Task: estimate the LDA result for orthorhombic Co2Al2SiGe in No. 74.
Answer: net magnetization 0.0 μB/atom

Q: What does r2SCAN+SOC give for Ba2Au3Ga in Pmm2?
A: The D(E) averaged from about 0.2 eV below to about 0.2 eV above E_F is 0.541 states/eV per atom.

Q: What does HSE06 give for tetragonal Sr2IrH5 in No. 107 (+3.6% uniaxial strain along [001])?
A: The cell volume per atom is 14 Å^3/atom.

Task: estimate the MS-B86bl result for cubic Nb6RhNi in No. 200.
Answer: cell volume per atom 17 Å^3/atom

Q: What does SG4 give for tetragonal MgNi2AuN in No. 123?
A: The D(E) averaged from about 0.2 eV below to about 0.2 eV above E_F is 0.712 states/eV per atom, the shear modulus (VRH average) is 60.92 GPa, the polycrystalline Young's modulus (Hill) is 163.5 GPa, the elastic constant C11 is 284.7 GPa, the elastic constant C12 is 182.7 GPa and the elastic constant C13 is 94.80 GPa.

Task: estimate the B3LYP result for tetragonal BaLa2ZnS5 in No. 140.
Answer: calculated energy band gap 2.8 eV

Q: What does PBEsol+D3 give for rhombohedral K2RbBiF6 in No. 146 (+3% biaxial strain in the (11-20) plane, other dimensions held)?
A: The calculated smallest valence-to-conduction band gap at the same k-point is 4.812 eV.

Task: estimate the PET-OMAD-S (machine-learned potential) result for tetragonal Mg4SeTe3 in No. 121 (remark: without LO-TO splitting).
Answer: highest optical phonon frequency at Γ 285 cm⁻¹

Task: estimate the HSE06 result for rhombohedral In3Ga5P2As6 in No. 160 (at 1 GPa).
Answer: calculated energy band gap 0.7 eV

Q: What does r2SCAN give for monoclinic GaGe3C3N in No. 6 (on the lattice of GaSi3C3N) (remark: without LO-TO splitting)?
A: The highest optical phonon frequency at Γ is 903 cm⁻¹.

Task: estimate the PBEsol result for monoclinic Rb3Bi3Te2SSe3 in No. 8.
Answer: θ_D from the mean sound velocity 177.6 K

Q: What does OFR2 give for tetragonal LaTiAu2Zn in No. 119?
A: The D(E) averaged from about 0.2 eV below to about 0.2 eV above E_F is 0.962 states/eV per atom.